According to r²SCAN+rVV10, the TiN/o-HfO2/TiN stack in short circuit ((001)-oriented Pca2_1 film, Ti-terminated (111) electrodes) (8 cation planes thick, rock-salt TiN strained to fit the film, abrupt single-domain model, polarization counted from cubic fluorite, with 1 O added for each outermost cation at its top interface, polarized away from the top interface, at the interface that the polarization points toward) (remark: not checked against measurements) has an interfacial separation (outermost film cations to first electrode plane) of 2.60 Å, an electrode rumpling (first atomic layer) of 0.27 Å, an areal charge density σ of the nearer electrode half from Bader analysis of 3.87 e/nm², an avg. Bader charge, outermost film O of -1.34 e and a height of the film's outermost O atom relative to its last cation plane of 1.40 Å.
According to r2SCAN, an ordered alloy with yttrium at a site fraction x = 1/4 on the aluminum sublattice of AlN [P6_3mc] (wurtzite-type, uncharged Al3YN4 cell in space group P3m1 with full (0001) monolayers of Y, [0001] tensile loading with all other stresses relaxed to zero) (remark: the cell distorts with no load, and only one orientation of that was followed; a plane has slipped, so the cell is no longer wurtzite) has a deformation energy ΔE at 1% strain in tension of 1.3 meV atom⁻¹, a deformation energy ΔE at 2.5% strain in tension of 8.0 meV atom⁻¹, a deformation energy ΔE at 5% strain in tension of 31.7 meV atom⁻¹, a deformation energy ΔE at 7.5% strain in tension of 69.4 meV atom⁻¹, a deformation energy ΔE at 10% strain in tension of 118.6 meV atom⁻¹ and a deformation energy ΔE at 12.5% strain in tension of 175.9 meV atom⁻¹.
According to rev-vdW-DF2, the reaction Ru(Me-amd)2* → Ru(CH3NC(CH3)NCH2)(Me-amd)* + H* on Al/Ru-terminated RuAl(110) (Me-amd: N,N'-dimethylacetamidinate) has a TS C···H distance (bond cleavage) of 1.34 Å, a TS imaginary mode frequency with a frozen slab (absolute value) of 469 cm-1, a net Bader charge of the adsorbate at the transition state of -1.10 e and a zero-point energy contribution to the forward activation barrier of -0.14 eV.
At the RPBE//rev-vdW-DF2 level, atomic H adsorbed on Ni/Si-terminated NiSi(111) precovered with 1.9 dmap per nm² (1.54 nm² cell, dmap: 1-dimethylamino-2-propoxide) (remark: the same calculation in rev-vdW-DF2 missed its lab check on clean surfaces; the layer rearranges into a lower form than its reference; the clean surface's cell may differ in width) shows a ΔΔE_ads vs. clean surface (positive = weaker binding) of 0.01 eV.